Calculated properties

| crystal | case | functional | remark | result |
|---|---|---|---|---|
| P63mc MoN(10-10) on F-43m VFeSb(100) | - | r2SCAN+rVV10 | this method failed a lab check: work of separation | ideal work of separation 2.70 J/m^2 |
| copper dialuminide (110)/rubidium hydride (100) | - | r2SCAN+rVV10 | this method failed a lab check: work of separation | ideal work of separation 0.79 J/m^2 |
| Ti2Pd/cadmium telluride (001) interface | - | r2SCAN with HSE06 band edges | this method failed its lab check | φ_Bn 0.16 eV; φ_Bp 1.09 eV |
| ML tungsten disulfide/CuZn (110) | - | r2SCAN+rVV10 | - | work of separation without relaxation 0.503 J/m^2; interfacial spacing 2.601 angstrom; contact work function 4.743 eV; vacuum level shift on adding the 2D layer -0.335 eV |
| lanthanum monoselenide (100)/GST (0001) | - | r2SCAN+rVV10 | - | shortest film–substrate distance 3.24 angstrom; dipole-induced potential shift at the interface -1.79 eV |
| ML gallium selenide/niobium (110) | - | r2SCAN+rVV10 | the sheet didn't stay whole | work of separation without relaxation 3.436 J/m^2; interfacial spacing 2.188 angstrom; contact work function 4.710 eV; vacuum level shift on adding the 2D layer 0.014 eV |
| Cu as an interstitial at the interface of GaP on Si(001) | 1.69×10¹⁴ per cm² | r²SCAN | - | E(interstitial in Si interior) − E(main interface site) 0.00 eV; energy change on moving from the main interface site to an interstitial site in the interface 0.00 eV; energy change on moving the impurity from the main interface site to a substitutional site in the first silicon atomic layer -0.04 eV; interstitial energy in the GaP interior with respect to the main interface site 0.74 eV |
| silver iodide (110)/InGaSb2 (112) [zincblende (110)] interface, coincidence cell 2 | - | r2SCAN+rVV10 | not checked against measurements | hole barrier from AgI into InGaSb2 -0.91 eV; electron barrier from InGaSb2 into AgI 0.79 eV |
| P-6m2 NbN(10-11) on P-3m1 TiTe2(0001) | - | r2SCAN+rVV10 | - | ideal work of separation 1.79 J/m^2; shortest film–substrate distance 2.83 angstrom; work function difference (NbN minus TiTe2) -1.21 eV |
| tetrapalladium sulfide (110)/strontium germanate (11-1) | - | r2SCAN+rVV10 | - | shortest film–substrate distance 2.15 angstrom; dipole-induced potential shift at the interface 0.49 eV |
| vanadium aluminum carbide (0001)/mercuric fluoride (111) | - | r2SCAN+rVV10 | - | shortest film–substrate distance 2.06 angstrom; dipole-induced potential shift at the interface -1.30 eV |
| ZrNi2Ga/silicon (001) interface | - | r²SCAN | - | specific interface energy γ_i 0.22 J/m^2 |
| nickel monoaluminide (111)/SrN2O6 (111) stack | - | r2SCAN+rVV10 with HSE06 band edges | this method failed a lab check: a barrier's change between two metals on one substrate | φ_Bn 1.51 eV; φ_Bp 4.27 eV |
| TiAl(101) on Ti-ended Ti2SC(0001) (211 MAX structure) | - | r2SCAN+rVV10 | - | ideal work of separation 3.92 J/m^2; work of adhesion (capped at twice the metal surface energy) 3.92 J/m^2; contact angle θ 24 °; interfacial separation 2.44 angstrom |
| Pd2Ga/aluminum antimonide (001) interface | - | r2SCAN with HSE06 band edges | this method failed its lab check | φ_Bn 0.95 eV; φ_Bp 0.62 eV |
| barium stannate (100)/aluminum carbide (0001) | - | r2SCAN+rVV10 | - | ideal work of separation 1.68 J/m^2; shortest film–substrate distance 1.97 angstrom; dipole-induced potential shift at the interface -0.56 eV |